## MgAl₂Ge₂O₈ (space group Cmce)
r²SCAN results
ΔH_f: -2.56 eV/atom

## LiNi₄Sn₅ (space group P6̄m2)
phonons alone in PBEsol, at 300 K results
300 K mean free path of conduction electrons: 11.2 nm